Simulation summary

a (100)-oriented Pt3YAs surface in I4mm, No. 107 (4.0 Å film) was studied in r2SCAN+SOC (remark: doubtful), where its density of states N(E) averaged over approximately EF ± 0.2 eV equals 0.578 states/eV per atom. A (110) film of SnPtSc (about 9 Å thick) was studied in r2SCAN, where its density of states N(E) averaged over approximately EF ± 0.2 eV equals 0.666 states/eV per atom. Within WC, ZnCuLuAs2 in P3m1, No. 156 is found to have a density of states N(E) averaged over approximately EF ± 0.2 eV of 0.065 states/eV per atom. a (110)-oriented Rh5Fe4Mg surface in P4/mmm, No. 123 (4.2 Å film) was studied in LDA, where its density of states N(E) averaged over approximately EF ± 0.2 eV equals 0.923 states/eV per atom, its spin polarisation near the Fermi level equals -15.14 % and its largest local spin magnetic moment μ_spin equals 3.165 μ_B. a (100)-oriented Al8Rh surface in I4/mmm, No. 139 (12.6 Å film) was studied in WC, where its density of states N(E) averaged over approximately EF ± 0.2 eV equals 0.456 states/eV per atom. ScZrCu4Ga2 in P-6m2 was studied in HSE06, where its density of states N(E) averaged over approximately EF ± 0.2 eV equals 0.283 states/eV per atom. Within HSE12s, Pd2PtHf in I4/mmm, No. 139 is found to have a density of states N(E) averaged over approximately EF ± 0.2 eV of 0.291 states/eV per atom and a Fermi-surface average of vF of 6.853 10⁵ m/s. Within r2SCAN, the (100) surface of MnNiCu2 in I4/mmm (5.3 Å film) is found to have a density of states N(E) averaged over approximately EF ± 0.2 eV of 0.546 states/eV per atom, a spin polarisation near the Fermi level of -39.17 % and a largest local spin magnetic moment μ_spin of 4.131 μ_B. a (11-20)-oriented Sc5C surface in R-3m, No. 166 (9.8 Å film) was studied in r2SCAN, where its density of states N(E) averaged over approximately EF ± 0.2 eV equals 1.230 states/eV per atom. Within HSE06, a (010)-oriented InZnBa surface in C2/m, No. 12 (7.5 Å film) is found to have a density of states N(E) averaged over approximately EF ± 0.2 eV of 0.594 states/eV per atom. Within MGGAC, a (100)-oriented Ir4Ru surface in I4/m, No. 87 (9.0 Å film) is found to have a density of states N(E) averaged over approximately EF ± 0.2 eV of 1.216 states/eV per atom. a (100)-oriented PtRh2 surface in I4/mmm, No. 139 (9.5 Å film) was studied in HSE06 (remark: doubtful), where its density of states N(E) averaged over approximately EF ± 0.2 eV equals 1.022 states/eV per atom. Within rev-vdW-DF2, a (10-10)-oriented Ir3Nb surface in P6_3/mmc, No. 194 (9.6 Å film) is found to have a density of states N(E) averaged over approximately EF ± 0.2 eV of 0.879 states/eV per atom. a (010)-oriented InCuAg4 surface in Amm2, No. 38 (8.8 Å film) was studied in r2SCAN (remark: doubtful), where its density of states N(E) averaged over approximately EF ± 0.2 eV equals 0.378 states/eV per atom. a (0001)-oriented Bi8Pd3Pt surface in R-3, No. 148 (11.7 Å film) was studied in HISS, where its density of states N(E) averaged over approximately EF ± 0.2 eV equals 0.346 states/eV per atom. A sheet of VZrHfS6 in R3, No. 146 (2 layers) was studied in PBEsol+SOC, where its density of states N(E) averaged over approximately EF ± 0.2 eV equals 0.528 states/eV per atom, its largest local spin magnetic moment μ_spin equals 1.040 μ_B and its max. abs. orbital moment on a single atom equals 0.020 μ_B. A (001)-oriented surface of nickel diantimonide (NiSb2) in Pa-3, No. 205 (12.4 Å film) was studied in BEEF-vdW, where its density of states N(E) averaged over approximately EF ± 0.2 eV equals 0.424 states/eV per atom. Within EV93, MgScZr in I4mm is found to have a density of states N(E) averaged over approximately EF ± 0.2 eV of 0.850 states/eV per atom and a Fermi-surface average of vF of 2.501 10⁵ m/s. a (100)-oriented SnAu2 surface in I4/mmm, No. 139 (13.0 Å film) was studied in LDA, where its density of states N(E) averaged over approximately EF ± 0.2 eV equals 0.331 states/eV per atom. a (100)-oriented Pt7Ti surface in I4/mmm, No. 139 (9.7 Å film) was studied in HSE06, where its density of states N(E) averaged over approximately EF ± 0.2 eV equals 0.506 states/eV per atom. Within HSE12s, a (001) film of PdPtMg3 (about 9 Å thick ({110} on the underlying tetragonal axes), with Ag for the outermost Mg) is found to have a density of states N(E) averaged over approximately EF ± 0.2 eV of 0.260 states/eV per atom. a (110)-oriented Al3FeMn2 surface in P4/mmm, No. 123 (8.0 Å film) was studied in r2SCAN, where its density of states N(E) averaged over approximately EF ± 0.2 eV equals 0.511 states/eV per atom, its spin polarisation near the Fermi level equals -43.24 % and its largest local spin magnetic moment μ_spin equals 3.383 μ_B. a (10-10)-oriented Sn2Al3ZnCa3 surface in P-62m, No. 189 (12.6 Å film) was studied in PBEsol, where its density of states N(E) averaged over approximately EF ± 0.2 eV equals 0.401 states/eV per atom. a (10-10)-oriented Sn2GaY6 surface in P-62m, No. 189 (14.2 Å film) was studied in r2SCAN+SOC, where its density of states N(E) averaged over approximately EF ± 0.2 eV equals 1.266 states/eV per atom. a (10-10)-oriented Cu4ScLa surface in P6/mmm, No. 191 (7.3 Å film) was studied in HISS, where its density of states N(E) averaged over approximately EF ± 0.2 eV equals 0.572 states/eV per atom. The (010) surface of Y2Rh2Zn in Immm (11.6 Å film) was studied in LDA, where its density of states N(E) averaged over approximately EF ± 0.2 eV equals 0.539 states/eV per atom. Within vdW-DF, a (001)-oriented ZnNi4O5 surface in Immm, No. 71 (21.9 Å film) (remark: not the ground state) is found to have a density of states N(E) averaged over approximately EF ± 0.2 eV of 0.429 states/eV per atom, a spin polarisation near the Fermi level of 1.50 % and a largest local spin magnetic moment μ_spin of 1.532 μ_B. Within HSE06, a (100)-oriented ScLa2Ge2 surface in P4/mbm, No. 127 (11.2 Å film) is found to have a density of states N(E) averaged over approximately EF ± 0.2 eV of 0.538 states/eV per atom. Within BEEF-vdW, a (100)-oriented Sn2GaIn6 surface in C2/m, No. 12 (12.4 Å film) (remark: doubtful) is found to have a density of states N(E) averaged over approximately EF ± 0.2 eV of 0.459 states/eV per atom. Within r2SCAN, the (100) surface of CaMgPd in Pnma (14.5 Å film) is found to have a density of states N(E) averaged over approximately EF ± 0.2 eV of 0.392 states/eV per atom. Within r2SCAN+SOC, a (110)-oriented Cu4PdPt5 surface in P4/mmm, No. 123 (7.7 Å film) (remark: doubtful) is found to have a density of states N(E) averaged over approximately EF ± 0.2 eV of 0.999 states/eV per atom. Within r2SCAN, a (100)-oriented Al4Cu2Ag surface in I4mm, No. 107 (6.9 Å film) (remark: doubtful: the cell's symmetry or starting geometry may have kept it from a lower structure) is found to have a density of states N(E) averaged over approximately EF ± 0.2 eV of 0.355 states/eV per atom.